Simulation summary

r²SCAN+D3(BJ)-ATM run on Zn2Zr3O8 [C2/m] (remark: doubtful: it includes the strain energy of another functional's geometry) finished: formation enthalpy = -2.9 eV per atom